At the LDA level, cubic YPb2SbO6 (#225) (lattice parameters set to Ba2YSbO6 values) (remark: doubtful) shows a hole mass (harmonic mean over directions) of 1.729 m_e.

According to SevenNet-l3i5 (machine-learned potential), cubic PdCoV6 (#200) has a longitudinal speed of sound in a polycrystal of 6.272 km/s, a transverse speed of sound in a polycrystal of 2.763 km/s and an elastic Debye temperature of 393.5 K.

According to PBEsol+SOC, Fe5GaGe2 (I4/mmm) has a magnetic moment of 0.38 μB/atom.

At the HSE06 level, rhombohedral CrTlF6 (#148) shows a largest spin moment on one atom of 2.562 μB.

At the PET-OMat-S (machine-learned potential) level, triclinic ZnMnF4 (#2) (remark: not the ground state) shows a bulk modulus of 82 GPa.

According to r²SCAN, Ba4PtSeI2 (P2/m) (on the lattice of Ba4PtSI2) has a density of states within about 0.2 eV of the Fermi level of 0.664 states/eV per atom.

According to HSE06, monoclinic Sr4Li4As3P (#6) (under 2 GPa) has a lattice constant a of 7.492 Å, a lattice constant b of 4.438 Å, a lattice constant c of 7.845 Å, a density of 4.036 g/cm³, a mean distance to the nearest neighbour of 2.770 Å and a shortest distance from As to its first shell of neighbours of 2.621 Å.

At the PBEsol level, rhombohedral Ga2AsPO6 (#160) shows a hole mass (harmonic mean over directions) of 3.592 m_e.

According to r²SCAN, Nb12InAl3 (Pmmm) (+1.5% uniaxial strain along [010]) has a longest distance from Nb to its first shell of neighbours of 3.258 Å and a mean transverse strain of -0.426 %.

At the HSE06+D3 level, C10H10Fe (P21/c) (at 3 GPa) shows a lattice constant a of 5.392 Å, a lattice constant b of 7.743 Å, a lattice constant c of 9.380 Å, a density of 1.895 g/cm³, a mean distance to the nearest neighbour of 1.121 Å and a shortest distance from Fe to its first shell of neighbours of 2.029 Å.

At the sX-LDA level, trigonal Ga2Mg2S5 (#164) (under biaxial strain of -1% in the (0001) plane) shows a computed band gap of 2.17 eV.

At the PBEsol level, orthorhombic Ti2MoC (#63) shows a volume of 12.8 Å³/atom.

At the PET-OMat-S (machine-learned potential) level, monoclinic CuAg2NiO4 (#10) shows a volume of 12.1 Å³/atom.

At the HSE06+D3(BJ) level, monoclinic silver tetrachloroaurate (AgAuCl4) (#12) (lattice parameters set to AgAuBr4 values) shows a computed band gap of 1.98 eV.

According to HSE06+D3(BJ), monoclinic C4HClN2S2 (#14) has a computed band gap of 2.45 eV.

At the HSE06 level, orthorhombic CoZrSi (#62) (under biaxial strain of +3% in the (100) plane) shows a computed band gap of 0.00 eV.

According to PET-OMat-S (machine-learned potential), Hf4InC2As (P-6m2) (remark: without LO-TO splitting) has a highest zone-center phonon of 558 cm-1.

At the MACE-MPA-0 (machine-learned potential) level, cubic Cu4NiU (#216) shows a shear modulus (Hill average) of 50.96 GPa, a Young's modulus (Hill average) of 135.0 GPa, an elastic constant C11 of 191.5 GPa, an elastic constant C12 of 96.03 GPa, an elastic constant C44 of 53.24 GPa and a Poisson's ratio (Hill average) of 0.324.

According to LDA, BaTeCl (C2/m) (remark: doubtful) has an electron effective mass of 1.12 m_e.

At the PBEsol level, cubic PbNiLuLi (#216) shows a bulk modulus of 86 GPa.

At the WC level, tetragonal Mn3Si4 (#139) (ferromagnetic) (remark: doubtful) shows a largest spin moment on one atom of 0.000 μB.

At the r²SCAN level, Ga2Al2BP5 (R3m) shows a density of 3.194 g/cm³, a mean distance to the nearest neighbour of 2.241 Å, a lattice constant a of 3.745 Å, a lattice constant c of 46.12 Å and a mean distance from the P site to its first shell of neighbours of 2.295 Å.

At the r²SCAN level, cubic CoFeTaTi (#216) (-3% biaxial strain parallel to (001), zero out-of-plane strain) shows a density of states within about 0.2 eV of the Fermi level of 0.615 states/eV per atom, a mean Fermi velocity of 3.568 10⁵ m/s, a spin polarisation near the Fermi level of 60.23 %, a largest spin moment on one atom of 1.321 μB, an orbital moment of the most magnetic element of 0.058 μB and an energy relative to the unstrained cell of 35.86 meV/atom.

According to rev-vdW-DF2, trigonal Pb5MgSe2Te4 (#156) (remark: doubtful) has an electron effective mass of 0.65 m_e.